Calculated properties

| compound | symmetry | method | remark | computed electronic band gap [eV] |
|---|---|---|---|---|
| ordered HgSe0.75Te0.25 | P3m1 | revPBE0 | doubtful: the run may have ended in a false, metastable or unconverged electronic or spin state | 0.58 |
| aluminium niobate (AlNbO4) | I4_1md | SCAN | - | 2.55 |